Calculated properties

[PBE+D3(BJ)] CuO₂Sn (space group No. 99), 2D slab, 4 layers thick: mean distance to the nearest neighbour = 2.022 Å, height between the outermost atoms = 14.55 Å, mean spacing of the layers = 4.334 Å
[PBEsol] rutile hafnium oxide, (100) surface plane, film thickness 7.2 Å: mean distance to the nearest neighbour = 1.996 Å, distance between the film's outermost nuclei = 6.738 Å, shortest distance between two atoms = 1.971 Å
[PBEsol] CdHf, (110) surface slab, thickness ≈ 9 Å, indexed as {100} in the underlying cubic cell, Tl substituted for the outermost Cd: mean distance to the nearest neighbour = 3.015 Å, height between the outermost atoms = 7.126 Å, distance from a replaced site to the nearest atom of the rest of the film = 3.133 Å
[r²SCAN+D3(BJ)] WMoSe4 (space group C2/m), sheet, 2 layers: mean distance to the nearest neighbour = 2.527 Å, height between the outermost atoms = 9.875 Å, mean spacing of the layers = 6.549 Å